{"formula": "SrLaGa3O7", "sg": "Cmm2", "xc": "HSE06", "calculated band gap [eV]": 5.04}
{"formula": "Cr5Se8", "sg": "C2/m, No. 12", "xc": "HSE06", "calculated band gap [eV]": 0.00}